Computed values

Task: estimate the ωB97M-V//r2SCAN+rVV10 result for GaEt3 adsorbed on bare Si0.5Ge0.5(100), with buckled dimers (p(2×2)) (molecularly adsorbed at 0.82 per nm²) (remark: the same calculation in r2SCAN+rVV10 missed its lab check; one random arrangement of the alloy; at best metastable, as a reacted form is lower in r2SCAN+rVV10).
Answer: adsorption energy (negative if bound) -1.22 eV

Q: What does scalar-relativistic MP2 give for a single gas-phase pair of neutral O and V atoms (lowest state found, E(AB) − E(A) − E(B)) (remark: not checked against measurements)?
A: The interaction energy (0.125 Å apart) is 9192.3 eV, the interaction energy (0.15 Å apart) is 6715.6 eV, the interaction energy (0.2 Å apart) is 3869.5 eV, the interaction energy (0.25 Å apart) is 2399.7 eV, the interaction energy (0.3 Å apart) is 1585.2 eV and the interaction energy (0.35 Å apart) is 1105.4 eV.

Task: estimate the PBEsol ΔSCF on r2SCAN+rVV10 geometries result for a C atom (bonded to 3 H and N; C-N 1.46 Å; one of 4 alike) of intact adsorbed HfCp(NMe2)3 on Ru(0001) with a quarter monolayer of atomic oxygen adsorbed at hcp hollows in a (2×2) arrangement (adsorption density 0.99 nm⁻²) (remark: its lab check passed, but had no case like this).
Answer: core-level C 1s binding energy (from the Fermi level, calibrated to one measured line) 285.22 eV

Q: What does a collision-limit estimate on CCSD(T)//PBE0-D3(BJ) give for the gas-phase reaction BiCl2(SH) → BiCl2 + SH (remark: not checked against measurements)?
A: The log10 of an upper bound on the high-pressure rate constant in s⁻¹ (200 °C) is -7.0, the log10 of an upper bound on the high-pressure rate constant in s⁻¹ (300 °C) is -2.7 and the log10 of an upper bound on the high-pressure rate constant in s⁻¹ (400 °C) is 0.2.

Task: estimate the HSE06-D3(BJ)//r2SCAN+rVV10 result for the reaction Mo(CO)6 → Mo(CO)5* + CO at a full inhibitor layer of aniline (bound by aniline + OH* → C6H6N* + H2O; 4.5 per nm²) on amorphous Al2O3 surface with an OH density of 7.2 nm⁻² (1.11 nm² supercell) (remark: not checked against measurements; from a constrained structure, not a true saddle; one patch of a glass that a learned potential made; the slab has a lower form).
Answer: transition-state energy (relative to the separated reactants) 7.50 eV and activation barrier (from the adsorbed state) 7.90 eV

Task: estimate the r2SCAN+rVV10 result for polar orthorhombic (Pca21) ZrO2 with Al on 6.25% of the cation sites, Ga on 6.25% of the cation sites and compensating vacancies on 3.12% of the O sites (stress-free, one quasi-random Zr28Al2Ga2O62 cell) (remark: the polar phase is strongly distorted).
Answer: effective coordination number of O 3.1 and mean bond length of O 2.096 Å

Q: What does scalar-relativistic CCSD(T) give for a single gas-phase pair of neutral V and Se atoms (lowest state found, E(AB) − E(A) − E(B)) (remark: not checked against measurements)?
A: The interaction energy (1.6 Å apart) is 4.306 eV, the interaction energy (1.8 Å apart) is -1.210 eV and the interaction energy (2 Å apart) is -3.246 eV.

Task: estimate the scalar-relativistic r2SCAN result for an isolated pair of neutral N and Cr atoms (lowest electronic state found).
Answer: energy of the next electron configuration found above the lowest (0.6 Å apart) 0.57 eV and energy of the next electron configuration found above the lowest (0.7 Å apart) 0.35 eV